Simulation summary

- 3C-SiC (F-43m) at a substitutional Bi doping level of 4.5×10²⁰/cm³ (0.926% of C sites), periodic dopants in charge state q = 0, undoped lattice parameters from r2SCAN, w/o SOC: DFT (r2SCAN) (remark: not checked against measurements) energy shift of the bottom of the conduction band on doping, with the cores of the host atoms lined up -0.054 eV, CBM spectral weight 98 %, Bi share of the CB edge 1.4 %
- alpha-quartz SiO2 (P3221), interstitial K, charge +1: DFT (r2SCAN) Si Bader charge averaged over 2 atoms located 3.2 Å from the center of the defect 3.23 e, net atomic charge from Bader analysis for one O atom 3.4 Å from the center of the defect -1.61 e
- free pair of neutral nitrogen and technetium atoms, lowest-lying state found, measured from the free-atom dissociation limit: scalar-relativistic r2SCAN (remark: not checked against measurements) interatomic potential at 0.45 Å 832.5 eV, interatomic potential at 0.5 Å 617.7 eV, interatomic potential at 0.6 Å 349.5 eV
- gaseous RuOCl4, name: tetrachlorooxoruthenium: binary-encounter-Bethe (BEB) theory on Hartree-Fock orbitals with an ωB97M-V threshold (remark: not checked against measurements; Hartree-Fock's electronic state may differ from DFT's) maximum total electron-impact ionization cross section 16.5 Å², electron energy at the peak of the ionisation cross section 78 eV
- bare (010) surface of NiSi (space group Pnma, b < a and b < c), N atom (bonded to H and 2 C, and to Si of the surface) of intact adsorbed HNEtMe, at a coverage of 0.89/nm²: PBEsol ΔSCF on r2SCAN+rVV10 geometries (remark: its lab check passed, but had no case like this; the thin slab distorts; the surface is metastable, as it has a lower form) Fermi-referenced N 1s XPS binding energy calibrated to a single measured peak 400.92 eV
- beta-Si3N4 (P63/m), Nb on Si's site, net spin 1 μB at charge 0 and 2 μB at charge -1: DD-r2SCAN (remark: such values missed their lab check) classical (Franck-Condon) emission energy for radiative electron capture at charge 0 1.70 eV, E_abs for electron photoemission to the conduction band from q = -1 (vertical) 3.41 eV, E_em^vert (h⁺ capture, initial q = -1) 3.54 eV, vertical optical transition energy for hole ionization at q = 0 5.25 eV
- AlF* + H* → Al* + HF* on the Mo(111) surface: r2SCAN+rVV10//rev-vdW-DF2 (remark: the same calculation in rev-vdW-DF2 missed its lab check) activation barrier from reactants adsorbed at infinite separation 2.23 eV
- non-crystalline In–Ga–Zn oxide with [In]:[Ga]:[Zn] = 3:1:2, O atom (bonded to 1 In, 2 Ga and 1 Zn; 3.11 Å from the defect) at an O vacancy holding one H (charge -1; as H on metal; the missing O was bonded to 2 In and 1 Ga; nearest metals In at 2.0 Å, In at 2.3 Å, Ga at 2.4 Å, Ga at 3.0 Å and Zn at 3.5 Å): LAK on r2SCAN geometries (remark: such values missed their lab check; a learned potential made the glass; metals trap two of the electrons, and in HSE06 such forms are almost never as stable as charge +1) ¹⁷O C_Q -2.52 MHz
- Pd2Si (P-62m), randomly placed Pd vacancies, 5.8 per 100 lattice sites, or 9% of the Pd sites: LDA on PBEsol geometries (remark: a cell changed shape, which a film might not allow) DOS at E_F 0.21 states/(eV atom)
- reaction [CoCl₂(H₂O)₄]⁺(aq) ⇌ [CoCl₂(OH)(H₂O)₃](aq) + H⁺(aq): PBE0-D3(BJ)/SMD//B3LYP-D4 with 12 explicit outer waters (remark: the same calculation in ωB97M-V/SMD missed its lab check; the method's mean absolute error on like measurements is 2.2 log units; a species often fell apart among outer waters) −log K_a at 25 °C 5.6
- NiAl intermetallic (No. 221), self-supporting film (orientation (110), thickness 3.04 nm), 15 monolayers, 300 K, transport along [001], projected onto atomic spheres: DFT (r2SCAN) G_layer/G_total (ballistic, layer 7 from the top, Al/Ni) 6.5 %, G_layer/G_total (ballistic, layer 8 from the top, Al/Ni) 6.4 %
- MoO2Cl2 adsorbed on bare Ir(111), coverage 0.98 per nm², intact: rev-vdW-DF2 (remark: partly dissociated, with a bond stretched by over 18%; at best metastable, as a reacted form is lower in r2SCAN+rVV10) shortest adsorbate–surface Mo–Ir distance 2.48 Å
- Si solute at the (112̄4)[11̄00] symmetrical tilt grain boundary in hcp Ru, solute coverage of one atom per 0.65 nm²: RPBE (remark: the same calculation in r2SCAN missed its lab check) solute segregation energy to the lowest-energy site from a substitutional site in bulk Ru (negative if bound) -1.13 eV
- amorphous indium gallium oxide with an atomic In:Ga ratio of 3:1, O atom (neighbours In at 2.13 Å (which has 5 O), In at 2.16 Å (6 O), In at 2.22 Å (5 O), In at 2.31 Å (6 O)), defect-free, melt-quenched sample 3: LAK ΔSCF on r2SCAN geometries (remark: not checked against measurements; a learned potential made the glass) O 1s chemical shift in binding energy, referenced to the average of all O sites in the defect-free film 0.33 eV
- gas-phase reaction Sc(nPr)Cl2 → ScCl2 + nPr: a collision-limit estimate on r2SCAN-D4//PBE0-D3(BJ) (remark: not checked against measurements) upper-limit estimate of log10(k_∞ / s⁻¹) at T = 200 °C -10.2, upper-limit estimate of log10(k_∞ / s⁻¹) at T = 300 °C -5.0, upper-limit estimate of log10(k_∞ / s⁻¹) at T = 400 °C -1.4
- cleavage of hydrogen from surface-bound SiH₂, with SiH and H both staying adsorbed, on tetragonal MoSi₂(112) terminated by silicon: rev-vdW-DF2 (remark: this method missed its lab check; the surface itself rearranges; no saddle, as the path falls straight to the products) barrier along the proposed path, relative to the adsorbed reactant 0.59 eV